r²SCAN+U run on CrAm2TaO6 (C2/m) finished: nearest neighbours (Cr–O) = 1.99 Å, nearest neighbours (Ta–O) = 2.00 Å, nearest neighbours (Am–O) = 2.49 Å
r²SCAN run on tetragonal Sn₂Mg₂SrO₇ (I4/mmm, no. 139) finished: electron density of states mass = 0.33 m_e, effective density of conduction states at 300 K = 4.7e+18 per cm³, distance to the next conduction band = 2.20 eV, hole mass = 1.5 m_e, hole density of states mass = 3.3 m_e, effective density of valence states at 300 K = 1.5e+20 per cm³
r²SCAN run on FrCu3TiS4 (P21/m) finished: calculated band gap = 1.72 eV
r²SCAN+U run on monoclinic CuNa₄TeO₆ (C2/c, no. 15) finished: nearest neighbours (Te–O) = 1.89 Å, nearest neighbours (Cu–O) = 1.98 Å, nearest neighbours (Na–O) = 2.22 Å